Calculated properties

With PBEsol on HSE06 geometries, we obtain for an N vacancy (charge +1; 1.6 Å into the amorphous Si4O5N2 from the interface; nearest its centre are Si at 1.5 Å, Si at 1.6 Å and N at 2.5 Å) in a stack of Si₄O₅N₂ film on the Si(001) substrate (remark: atoms' shifts narrowly missed their lab check; one small model of the interface) a defect-induced initial-state ΔE_B(Si 2p) for one atom at a distance of 1.5 Å from the defect center of 0.37 eV, a defect-induced initial-state ΔE_B(Si 2p) for one atom at a distance of 1.6 Å from the defect center of 0.36 eV, a defect-induced initial-state N 1s binding-energy shift for one atom 2.5 Å from the defect center (lower-valued of 2 site types at that distance) of 0.55 eV, a change in N 1s binding energy on introducing the defect (initial-state model, single atom, higher in value of 2 kinds of site 2.5 Å from the defect centre) of 0.61 eV, a defect-induced initial-state ΔE_B(O 1s) for one atom at a distance of 2.7 Å from the defect center of 0.86 eV and a defect-induced initial-state ΔE_B(N 1s) for one atom at a distance of 2.7 Å from the defect center of 0.46 eV. With PBEsol on HSE06 geometries, we obtain for In on Si's site with added H (charge 0; 3.2 Å into the Si from the interface; nearest its centre are H at 1.0 Å, In at 1.0 Å and Si at 2.3 Å) in a stack of SiO2 on Si(001) (remark: atoms' shifts narrowly missed their lab check; one small model of the interface) a defect-induced initial-state ΔE_B(Si 2p) for one atom at a distance of 2.3 Å from the defect center of 0.19 eV, a defect-induced initial-state ΔE_B(Si 2p) for one atom at a distance of 2.7 Å from the defect center of -0.28 eV, a defect-induced initial-state ΔE_B(Si 2p) for one atom at a distance of 2.8 Å from the defect center of -0.22 eV, a defect-induced initial-state ΔE_B(Si 2p) for one atom at a distance of 3.1 Å from the defect center of -0.27 eV, a defect-induced initial-state ΔE_B(O 1s) for one atom at a distance of 3.2 Å from the defect center of 0.03 eV and a mean initial-state Si 2p core-electron binding energy shift (ΔCEBE) induced by the defect on 2 atoms lying 3.5 Å from its centre of 0.01 eV.